Simulation summary

1. CsFeGeO4 (space group C2): r²SCAN+U density 4.09 g/cm³
2. MgMoO3(SeO3) (space group P2_13): r²SCAN+U density 3.51 g/cm³
3. SrCrO2 (space group P4/mmm): r2SCAN density 5.27 g/cm³, energy above competing phases 30 meV/atom, cohesive energy 5.27 eV/atom
4. liberite (Li2BeSiO4): r2SCAN density 2.72 g/cm³, energy above competing phases -36 meV/atom, cohesive energy 5.70 eV/atom [experimental value: density = 2.69 g/cm³ (liberite, from X-ray cell)]
5. 1T-CrTe2: r2SCAN density 6.33 g/cm³, energy above competing phases 22 meV/atom, cohesive energy 3.04 eV/atom, states at Fermi level 0.45 per eV per atom
6. Li2BaSnS4 (space group I-42m): PBE density 3.40 g/cm³, cohesive energy 3.83 eV/atom [experimental value: density = 3.52 g/cm³ (tetragonal, calculated from X-ray cell)]
7. Fe2(SO4)2(OH)·H2O (space group P1): r²SCAN+U density 3.17 g/cm³, energy above competing phases 10 meV/atom
8. Sr2MnTaO6 (space group I4/m): r²SCAN+U+rVV10 density 6.80 g/cm³, energy above competing phases -28 meV/atom